Task: estimate the PBEsol, harmonic result for ThIrP (space group I4_1md, No. 109).
Answer: lowest optical phonon at Γ (negative if imaginary) by PBEsol 48 cm⁻¹, highest phonon at Γ without the LO shift by PBEsol 376 cm⁻¹, lowest phonon among the waves that double the cell (negative if imaginary) by PBEsol -17 cm⁻¹, most imaginary phonon (negative, or 0 if there is none) by PBEsol -17 cm⁻¹ and top of the phonon spectrum by PBEsol 388 cm⁻¹

Task: estimate the PBEsol, harmonic result for Cs3LaF6 (space group R-3).
Answer: lowest optical phonon at Γ (negative if imaginary) by PBEsol 48 cm⁻¹, highest phonon at Γ without the LO shift by PBEsol 423 cm⁻¹, lowest phonon among the waves that double the cell (negative if imaginary) by PBEsol 16 cm⁻¹, most imaginary phonon (negative, or 0 if there is none) by PBEsol 0 cm⁻¹, top of the phonon spectrum by PBEsol 423 cm⁻¹ and mean phonon frequency by PBEsol 140 cm⁻¹

Q: What does PBEsol, harmonic give for LiSm(CO3)2 (space group R-3, No. 148)?
A: The lowest optical phonon at Γ (negative if imaginary) by PBEsol is -11 cm⁻¹, the highest phonon at Γ without the LO shift by PBEsol is 1430 cm⁻¹, the lowest phonon among the waves that double the cell (negative if imaginary) by PBEsol is -72 cm⁻¹, the most imaginary phonon (negative, or 0 if there is none) by PBEsol is -72 cm⁻¹ and the top of the phonon spectrum by PBEsol is 1540 cm⁻¹.

Q: What does PBEsol, harmonic give for ThSbAs (space group I4/mmm, No. 139)?
A: The lowest optical phonon at Γ (negative if imaginary) by PBEsol is 60 cm⁻¹, the highest phonon at Γ without the LO shift by PBEsol is 165 cm⁻¹, the lowest phonon among the waves that double the cell (negative if imaginary) by PBEsol is 35 cm⁻¹, the most imaginary phonon (negative, or 0 if there is none) by PBEsol is 0 cm⁻¹, the top of the phonon spectrum by PBEsol is 178 cm⁻¹ and the mean phonon frequency by PBEsol is 118 cm⁻¹.